wurtzite GaN in P63mc, vacancy of N, charge +2, spin 1/2, about C3v symmetry, nucleus: Ga with 3 N at 1.89 to 1.90 Å, with the most spin, mean of 3 alike
functional: DD-PBE0 on HSE06 geometries
remark: this charge is never the stable one
⁶⁹Ga quadrupole coupling constant: 83.4 MHz
Voronoi spin population of the atom: 0.160 electrons

beta-Ga2O3 in C2/m, vacancy of O, charge +1, spin 1/2, on the O site with 3 Ga at a mean 1.91 Å, about Cs symmetry, nucleus: Ga with 3 O at 1.84 to 1.87 Å, with the most spin
functional: r2SCAN on HSE06 geometries
remark: this charge is never the stable one
⁶⁹Ga quadrupole coupling constant: 23.5 MHz
Voronoi spin population of the atom: 0.431 electrons